Calculated properties

crystal  case  functional  remark  upper-limit estimate of log10(k∞ / s⁻¹) at T = 200 °C  upper-limit estimate of log10(k∞ / s⁻¹) at T = 300 °C  upper-limit estimate of log10(k∞ / s⁻¹) at T = 400 °C
gas-phase reaction Li(dmae) → Li + dmae  dmae: 2-dimethylaminoethoxo  a collision-limit estimate on r2SCAN-D4//PBE0-D3(BJ)  not checked against measurements  -23.5  -16.5  -11.5
the gas-phase reaction In(OiPr) → In + OiPr  -  a collision-limit estimate on CCSD(T)//PBE0-D3(BJ)  not checked against measurements; spin-orbit coupling is treated only roughly  -22.1  -15.4  -10.7